Computed values

Formula & Space group & Case & Method & Remark & Isotropic ¹³C hyperfine coupling constant [MHz] & Axial component b of the carbon-13 hyperfine tensor (A∥ = a + 2b) [MHz] & Integrated spin magnetization in the atom's Voronoi volume [electrons] \\
\hline
3C-SiC & F-43m & vacancy of Si next to interstitial H, 3C polytype, charge 0, spin 3/2, about C3v symmetry, nucleus: C with 3 Si at 1.85 Å, with the most spin, mean of 3 alike & DD-PBE0 on HSE06 geometries & a state with opposed spins is lower; not HSE06's ground state & 30.8 & 21.0 & 0.717 \\